Simulation summary

a free-standing (100) film of 2 cation layers cut from polar orthorhombic (Pca21) HfO2, polar axis c, with 2 × (O replaced by 2 F) on each face per 25 Å² cell by r2SCAN+rVV10 (remark: not checked against measurements) -> surface formation energy (mean of both faces, relative to the crystal and free HF and H2O at 0 K) -1.09 J/m², E_rel w.r.t. bulk monoclinic P21/c, HF(g) and H2O(g) at 0 K -818.5 meV per cation, E_rel of the parent crystal (reference: bulk monoclinic P21/c) 44.8 meV per cation, magnitude of the vacuum potential step across the slab 0.01 eV
freestanding (001)-oriented ZrO2 thin film 6 cation layers thick, cut from the ferroelectric orthorhombic Pca2_1 phase, polar axis c, with 3 H2O taken up on each face and 1 × (H⁺ taken off on the positive face and H⁺ added on the negative face) per 27 Å² cell by one-shot HSE06 on r2SCAN+rVV10 orbitals and geometries (remark: not checked against measurements) -> surface formation energy (mean of both faces, relative to the crystal and free H2O at 0 K) -0.36 J/m², formation energy relative to monoclinic P21/c bulk and gas-phase H2O at 0 K -38.8 meV per cation, E_rel of the parent crystal (reference: bulk monoclinic P21/c) 62.4 meV per cation